Calculated properties

Formula & Space group & Case & Theory & Result \\
\hline
SrMn2F6 & P-31m & (10-11) surface, 14.0 Å film & hybrid DFT (HSE06) & net spin moment 1.1 μB per atom \\
Sn3AgAu4Sr2 & P-4m2 & - & DFT (r2SCAN) & DOS within ~0.4 eV of EF 0.361 states/eV per atom \\